DFT-PBEsol run on CoSi₂ (space group Fm3̄m), Si lattice sites left vacant at random, 12.1 defects per 100 lattice sites, i.e. 18% of the Si sublattice (remark: the lattice partly rebuilt itself on relaxing; a cell changed shape, which a film might not allow; not fully relaxed) finished: shortest Co–Co distance = 2.39 Å, shortest Co–Si distance = 2.10 Å, shortest Si–Si distance = 2.35 Å